DFT results

According to r2SCAN meta-GGA, Ir diffusion in bulk hcp Ru (remark: this method missed its lab check) has an activation energy of diffusion, E_a, with any defect formation energy included of 5.39 eV.
At the r2SCAN meta-GGA level, W diffusion along the Σ9 (221)[1-10] symmetric tilt grain boundary in bcc Mo (remark: this method missed its lab check) shows a Q along [11̄0] (formation + migration) of 1.72 eV, a Q along [114̄] (formation + migration) of 2.83 eV, an activation energy in the easiest direction minus the bulk value of -3.00 eV and an activation enthalpy of s·δ·D_gb relative to volume diffusion, lowest-energy direction of -2.99 eV.